Simulation summary

HSE06 predicts that CaGa2O(BO3)2 (space group R32) has an atomic volume of 13.8 Å³/atom. r2SCAN+rVV10 gives trigonal Rb2CuFeCl6 (space group P-3m1) a heat of formation of -1.57 eV atom⁻¹. r²SCAN gives tetragonal KCu2ZnH5 (space group I4/mcm) a heat of formation of 0.12 eV atom⁻¹. r2SCAN+U gives triclinic CoHfF6 (space group P-1) a heat of formation of -3.43 eV atom⁻¹. PBEsol predicts that tetragonal LaAlGe (space group I4_1md) has a volumetric mass density of 5.79 g cm⁻³ and a DOS at EF of 0.11 per eV per atom. r²SCAN gives MgThTeO6 (space group P312) a calculated Eg (direct) of 4.20 eV. PBE predicts that Sc2Ni3Al4Si6 (space group I4/mmm) has a volumetric mass density of 3.94 g cm⁻³, an E_compound − E_competing phases of 44 meV per atom, a cohesion energy of 4.73 eV atom⁻¹ and a DOS at EF of 0.24 per eV per atom. r2SCAN+U predicts that cubic Sr2FeSiO6 (space group Fm-3m) has a volumetric mass density of 5.37 g cm⁻³. r²SCAN gives cubic Cu3Ga (space group Pm-3m) a B0 of 150 GPa. r2SCAN, on the structure from HSE06 gives monoclinic B4PS3 (space group P2/m) a high-frequency dielectric constant calculated with r2SCAN of 6.30. r²SCAN predicts that tetragonal Ce2PdN2H2 (space group I4/mmm) has a B0 of 97 GPa. r2SCAN+rVV10 gives tetragonal ThSb2 (space group P4/nmm) a volumetric mass density of 8.94 g cm⁻³, an E_compound − E_competing phases of -65 meV per atom, a cohesion energy of 4.91 eV atom⁻¹ and a DOS at EF of 0.34 per eV per atom. PBE predicts that hexagonal SrAgSb (space group P6_3/mmc) has a volumetric mass density of 6.04 g cm⁻³, an E_compound − E_competing phases of -113 meV per atom, a cohesion energy of 3.04 eV atom⁻¹ and a DOS at EF of 0.01 per eV per atom. r²SCAN predicts that BaOs2O6 (space group P-31m) has a volumetric mass density of 7.42 g cm⁻³ and a cohesion energy of 5.59 eV atom⁻¹. PBE+D3 gives AgSe2O5 (space group C2/c) an atomic volume of 15.7 Å³/atom. DD-r2SCANH with spin-orbit coupling predicts that Rb3NaPd2H4 (space group P21/m) has a calculated energy gap of 1.61 eV. PBE gives tetragonal Cu4TiSe4 (space group P-42m) a volumetric mass density of 5.41 g cm⁻³, an E_compound − E_competing phases of 7 meV per atom and a cohesion energy of 3.80 eV atom⁻¹. r²SCAN predicts that tetragonal Fe2CoPdN (space group P4/mmm) has a heat of formation of -0.01 eV atom⁻¹. r²SCAN predicts that AcBeGa (space group P63/mmc) has a largest site-resolved magnetic moment of 0.08 μB, a Js of 0.06 T, a magnitude of the spin polarization at the Fermi level of 36 % and an energy advantage of parallel spin alignment over the best alternative arrangement of 25 meV per magnetic atom. r2SCAN+rVV10 gives half-Heusler LuPdBi (space group F-43m) a volumetric mass density of 11.47 g cm⁻³, an E_compound − E_competing phases of -140 meV per atom, a cohesion energy of 4.82 eV atom⁻¹ and a DOS at EF of 0.01 per eV per atom. PBE predicts that KVI3 (space group P63/mmc) has a largest site-resolved magnetic moment of 2.50 μB, a Js of 0.00 T and an energy advantage of parallel spin alignment over the best alternative arrangement of -110 meV per magnetic atom. HSE06+D3 predicts that Hg3Se2F2 (space group I213) has a heat of formation of -0.85 eV atom⁻¹. r2SCAN+rVV10 predicts that Ta3Ni2Te4 (space group P2/m) has an atomic volume of 22.1 Å³/atom. PBE0 predicts that WF3 (space group Pm-3m) has a largest site-resolved magnetic moment of 1.45 μB, a Js of 0.00 T and an energy advantage of parallel spin alignment over the best alternative arrangement of -177 meV per magnetic atom.